Simulation summary

La8Ge5Sb [I-4] | rev-vdW-DF2 | mean density of states in a window of roughly ±0.4 eV centred on EF 0.630 states/eV per atom
Li2BrI [I-42d], (110) face, 4.3 Å thin film | r²SCAN+D4 | conduction band minimum below the vacuum level 1.67 eV
LiZrRhSn [F-43m], (110) face, 9.0 Å thin film | HSE06 | calculated electronic band gap 0.22 eV
KBr2 [C2/m] | PBEsol | lattice constant a 8.746 angstrom | lattice parameter b 4.886 angstrom | c lattice constant 11.97 angstrom | crystallographic density Dx 2.733 g/cm³ | mean nearest-neighbor separation 2.898 angstrom | angle β between the conventional lattice vectors a and c 109.1 °
ScZrTi2P2 [I4mm], (100) face, 7.3 Å thin film | LDA | mean density of states in a window of roughly ±0.2 eV centred on EF 1.062 states/eV per atom
LaPdGe2Si [I4mm], (100) face, 4.4 Å thin film | HLE17 (remark: doubtful) | mean density of states in a window of roughly ±0.2 eV centred on EF 0.694 states/eV per atom
Y3GeTe2 [P-3m1], point defect H(i)^{×}, supercell size: 24 atoms, reference: pure elements | PET-OMAD-S (machine-learned potential) | defect formation energy 0.06 eV
CaTaPd6 [P4/mmm], point defect In(Pd) (next to 4 Ca and 8 Pd), 1/24 substitution | r²SCAN | substitution energy 0.08 eV
MnRh3Zn4 [P4/mmm], neutral Mn-on-Zn antisite (next to 8 Rh and 6 Zn), 32-atom cell | r²SCAN+rVV10 | mean density of states in a window of roughly ±0.4 eV centred on EF 0.469 states/eV per atom | spin polarisation near the Fermi level -2.01 % | total spin moment ms of the cell 20.04 Bohr magnetons | largest local spin magnetic moment μ_spin 3.920 Bohr magnetons
Al2Si2O7, (010) slab, roughly 12 angstroms thick, using the ordered phase's crystallographic axes, outermost aluminum atoms replaced by scandium | PBEsol | conduction band minimum below the vacuum level 1.79 eV
InAl3Te4 [P6_3mc], point defect Si(Al) (site 2 of 3), 1/18 substitution | r²SCAN+D3(BJ) | lattice constant a 4.125 angstrom | c lattice constant 34.86 angstrom | average distance from the dopant site to its 4 nearest neighbors 2.601 angstrom | relative variation of the volume per atom -0.698 %
Nb4W2Co8CuAg [Fmmm] | PBEsol | mean density of states in a window of roughly ±0.4 eV centred on EF 0.926 states/eV per atom | excess enthalpy over a mechanical mixture of Pmmm Nb2WCo4Ag and Pmmm Nb2WCo4Cu 4.484 meV atom⁻¹